Calculated properties

formula	space group	theory	result
MoAu5	P-62m	r2SCAN	mean density of states in a window of roughly ±0.2 eV centred on EF 0.406 states/eV per atom; spin polarization near the Fermi level 7.35 %; isotropic shear modulus μ (Hill approximation) 43.31 GPa; VRH Young's modulus 119.6 GPa; second-order elastic constant C11 247.2 GPa; second-order elastic constant C12 147.7 GPa
Cd3Hg4SSe6	Cm	PET-MAD-S 1.6 (machine-learned potential)	wavenumber of the lowest-lying optical phonon at the Brillouin zone centre (negative if imaginary) 18.66 cm⁻¹
CaSe3TeZn3	R3m	r2SCAN	harmonic mean of the directional hole effective masses 0.317 m₀
manganese carbide (Mn2C)	Pnnm	PBEsol+SOC	mean density of states in a window of roughly ±0.2 eV centred on EF 1.201 states/eV per atom; maximum spin magnetic moment on a single atom 1.536 μ_B; largest absolute orbital contribution to an atom's magnetic moment 0.020 μ_B